Relaxed structures from a DFT study of Nb on Al's site in Ga3AlAs4 (P-43m)

They can include metastable forms and reference structures, such as a clean host or a free molecule. Learned potentials proposed many of the starting structures, and made any amorphous part.

A periodic cell (Al5As24Ga18Nb, charge -1, atomic moments summing to 0.9 μB), relaxed in DD-RSH-CAM:
48
Lattice="-5.6712 -5.6712 5.6712 -5.6712 5.6712 5.6712 -5.6712 0 -11.3425" pbc="T T T"
As -7.066 1.408 -7.103
Ga -8.516 -2.824 -5.694
Al -5.667 -0.003 -5.698
Ga -8.521 2.823 -5.713
As -7.072 -1.401 -4.273
As -9.913 1.399 -4.256
As -9.873 -4.233 -4.219
Ga -11.353 -2.823 -2.869
Ga -2.862 0.002 -2.884
Ga -11.366 2.824 -2.865
Ga -5.666 -2.831 -2.841
Ga -8.482 -0.004 -2.811
As -9.94 -1.406 -1.408
As -4.24 -1.426 -1.421
As -12.752 1.405 -1.409
As -7.069 1.421 -1.408
As -9.929 4.245 -1.428
Ga -8.505 -2.831 -0.004
Al -11.355 -0.006 0.004
Al -5.652 -0.005 -0.02
Ga -8.505 2.839 -0.004
As -9.948 -4.248 1.384
As -12.766 -1.426 1.407
As -7.068 -1.404 1.392
As -1.445 -1.422 1.441
As -9.941 1.421 1.396
As -4.256 1.405 1.397
As -7.077 4.247 1.414
Ga -11.344 -2.831 2.83
Ga -8.527 -0.004 2.798
Ga -2.842 0.004 2.84
Ga -5.659 -2.824 2.853
Ga -14.144 0.001 2.872
Ga -5.645 2.824 2.853
As -7.135 -4.231 4.205
As -7.097 1.4 4.244
As -9.937 -1.399 4.258
As -4.261 -1.385 4.261
As -12.734 1.425 4.277
Nb -5.67 -5.649 5.665
Ga -8.497 -2.823 5.677
Al -11.342 -0.001 5.683
Al -5.669 0.018 5.664
Ga -8.491 2.822 5.704
As -7.078 -1.384 7.065
As -9.943 1.405 7.091
Ga -8.495 0.006 8.491
As -9.892 -1.421 9.889
